* 4H-carborundum (P6₃mc, no. 186), Mg_Si–P_C pair, on the quasi-cubic site of C and the quasi-cubic site of Si, net spin 3 μB at charge +2 and 2 μB at charge +1: DD-r2SCAN + one-dimensional multiphonon theory with HSE06 coupling (remark: the spin is unsure; such values missed their lab check badly, and real capture can be far faster) hole trapping cross-section at 300 K, direct multiphonon mechanism, trap charge +1 before capture 1.3e-17 cm²
* beta-trisilicon tetranitride, O_N–V_N pair, 3-fold Si-coordinated N site (mean distance 1.73 Å) and 3-fold Si-coordinated N site (mean distance 1.74 Å), total magnetic moment 0 μB for q = 0 and 1 μB for q = -1, metastable configuration for q = -1: r2SCAN + one-dimensional multiphonon theory with HSE06 coupling (remark: from an extrapolated curve; such values missed their lab check badly, and real capture can be far faster) electron capture cross section by direct multiphonon emission at 300 K for the defect in charge state 0 1.8e-16 cm²